Calculated properties

the Σ3 (112)[1-10] symmetric tilt grain boundary in rock-salt TiN; PBEsol (remark: not checked against measurements); work of separation (W_sep): 3.48 J/m²
TiSi(010)/O/TiSi(010) sandwich (FeB-type TiSi, 7.7 O atoms per nm²), bottom layer named first, in-plane close-packed directions parallel; r2SCAN (remark: this method missed its lab check; an idealized interface; the parted faces rebuild; it has moments that may be an artifact); work of separation W_sep at the weakest plane: 2.07 J/m²
(212) twin boundary in MnP-type NiSi; r2SCAN (remark: not checked against measurements); work of separation (W_sep): 2.84 J/m²
the bcc Mo(110) / 12.5 H atoms per nm² / bcc Mo(110) junction, listed from the bottom up, close-packed rows parallel; PBEsol (remark: the same calculation in r2SCAN missed its lab check; an idealized interface); work of separation W_sep at the weakest plane: 4.53 J/m²
the (552)[1-10] symmetric tilt grain boundary in β-Sn; PBEsol (remark: not checked against measurements; the work of separation may be too high; may depend on the cell's size; the boundary is a wide layer); work of separation (W_sep): 1.00 J/m²
Σ11 (332)[1-10] symmetric tilt grain boundary in CsCl-type NiAl; RPBE (remark: not checked against measurements); work of separation (W_sep): 2.70 J/m²
the hcp Ru(0001) / 12.3 Si atoms per nm² / hcp Ru(0001) junction, listed from the bottom up, close-packed rows parallel; RPBE (remark: the same calculation in r2SCAN missed its lab check; an idealized interface; the parted faces rebuild; a lower structure may exist); work of separation W_sep at the weakest plane: 3.41 J/m²
the Σ19 (331)[1-10] symmetric tilt grain boundary in fcc Rh; RPBE (remark: not checked against measurements); work of separation (W_sep): 2.99 J/m²